First-principles data

Crystal, Symmetry, Case, Theory, Remark, Result, expt.
ordered PdSi0.25Ge0.75, "Pm, #6", -, r²SCAN, -, density 8.816 g/cm³; mean distance to the nearest neighbour 2.477 Å; lattice constant a 5.711 Å; lattice constant b 3.550 Å; lattice constant c 6.240 Å; β of the conventional cell 90.06 °, -
Rb4TiPtH12, "P-3m1, #164", -, GGA-PBEsol, -, density 3.566 g/cm³; mean distance to the nearest neighbour 2.005 Å; lattice constant a 5.804 Å; lattice constant c 9.529 Å; mean distance from the H site to its first shell of neighbours 1.736 Å, -
TiNbCu4Al2, "Pmm2, #25", -, GGA-PBEsol, -, density 6.788 g/cm³; mean distance to the nearest neighbour 2.624 Å; lattice constant a 3.741 Å; lattice constant b 3.797 Å; lattice constant c 7.732 Å; mean distance from the Cu site to its 12 nearest neighbours 2.671 Å, -
KLiMnS2, I-4m2, -, GGA-PBEsol, not the ground state, density 2.638 g/cm³; mean distance to the nearest neighbour 2.605 Å; lattice constant a 3.998 Å; lattice constant c 13.00 Å; mean distance from the Li site to its 4 nearest neighbours 2.402 Å, -
BiCl3, "P63/m, #176", -, r²SCAN, -, density 4.961 g/cm³; mean distance to the nearest neighbour 2.818 Å; lattice constant a 7.826 Å; lattice constant c 3.980 Å; mean distance from the Bi site to its 9 nearest neighbours 2.935 Å, BiCl3 (phase not stated): density 4.75 g/cm³ (298 K)
MoNbSe4, "P-6m2, #187", -, PBE+D3(BJ), -, density 6.849 g/cm³; mean distance to the nearest neighbour 2.561 Å; lattice constant a 3.349 Å; lattice constant c 12.60 Å; mean distance from the Nb site to its 6 nearest neighbours 2.580 Å, -
SnSi3Ge4, Cm, Cm order with 38% unlike pairs, GGA-PBE, -, density 4.300 g/cm³; mean distance to the nearest neighbour 2.451 Å; lattice constant a 26.69 Å; lattice constant b 4.065 Å; lattice constant c 7.056 Å; β of the conventional cell 95.23 °, -
Ge3Sc2Se3Te3, "C2/m, #12", -, GGA-PBE, -, density 5.334 g/cm³; mean distance to the nearest neighbour 2.787 Å; lattice constant a 12.77 Å; lattice constant b 5.787 Å; lattice constant c 8.143 Å; β of the conventional cell 106.4 °, -
TiVO4, "Cmmm, #65", -, GGA-PBE, -, density 4.352 g/cm³; mean distance to the nearest neighbour 1.934 Å; lattice constant a 6.514 Å; lattice constant b 6.573 Å; lattice constant c 2.902 Å; mean distance from the V site to its 6 nearest neighbours 1.938 Å, -
B6N5Sb, "Cm, #8", -, GGA-PBE, -, density 4.336 g/cm³; mean distance to the nearest neighbour 1.619 Å; lattice constant a 9.721 Å; lattice constant b 2.639 Å; lattice constant c 8.146 Å; β of the conventional cell 109.8 °, -
NaHgCl3, "Pm-3m, #221", -, r²SCAN, -, density 3.775 g/cm³; mean distance to the nearest neighbour 2.845 Å; lattice constant a 5.255 Å; mean distance from the Na site to its 12 nearest neighbours 3.716 Å, -
ScN, "Fm-3m, #225", -, DFT-LDA, -, density 4.530 g/cm³; mean distance to the nearest neighbour 2.211 Å; lattice constant a 4.422 Å; mean distance from the Sc site to its 6 nearest neighbours 2.211 Å, "density 4.2 g/cm³, a = 4.502 Å (rocksalt)"